DFT results

formula	space group	method	result	lab value
HgSc2Se2S2	P-3m1	r2SCAN+rVV10	magnetic moment per atom 0.00 μB per atom	-
NaCu5S3	C2/c	r²SCAN	theoretical density 4.91 g cm⁻³; energy above the lowest-energy combination of other phases 27 meV/atom; energy of cohesion 3.69 eV per atom; N(EF) 0.07 per eV per atom	-
SrO2	I4/mmm	r²SCAN	low-frequency dielectric constant 12.3	-
ZrCuP2	P4/nmm	r²SCAN	theoretical density 5.97 g cm⁻³; energy above the lowest-energy combination of other phases 41 meV/atom; energy of cohesion 4.94 eV per atom; N(EF) 0.34 per eV per atom	-
InAlO3	P63/mmc	DD-r2SCANH with spin-orbit coupling	computed Eg 5.44 eV	-
LiMgInF6	P321	r²SCAN	enthalpy of formation -3.24 eV per atom	-
Fe15Al32	P4/mmm	r²SCAN	elastic shear modulus 106 GPa; E-modulus 241 GPa	-
wurtzite silicon carbide	-	r2SCANh	magnetic moment per atom 0.00 μB per atom	-
zinc tin phosphide	R-3m	r2SCAN+rVV10	enthalpy of formation -0.12 eV per atom	ZnSnP2 (I-42d): formation enthalpy -86.6 kJ/mol, or -0.224 eV/atom
BiW2Se3SBr2Cl	C2	HSEsol	enthalpy of formation -0.76 eV per atom	-
cesium nitrite	P3121	derived from HSE06, and from the study of self-trapping (r2SCAN, with the carrier's self-interaction removed), with any spin-orbit correction	computed Eg (incl. any SOC shift) − STH level depth 1.38 eV	-
HfTaGa6	P4/mmm	r2SCAN+rVV10	enthalpy of formation -0.34 eV per atom	-
quicklime	P63/mmc	r²SCAN	Fröhlich coupling constant for electrons 1.88; Eb of the large electron polaron 132.2 meV; electron large-polaron effective mass 0.640 m0; hole Fröhlich coupling constant α 3.05; large hole polaron binding energy 219.1 meV; ε∞ (polaron model input) 3.15	-
LiCdGaO3	R-3m	r2SCAN+rVV10	average volume per atom 10.5 Å³/atom	-
Al8P6Te3	P3m1	r²SCAN	magnetic moment per atom 0.00 μB per atom	-
Cs2InAsTe	Pmna	r2SCAN+rVV10	theoretical density 4.58 g cm⁻³; energy above the lowest-energy combination of other phases 93 meV/atom; energy of cohesion 2.76 eV per atom	-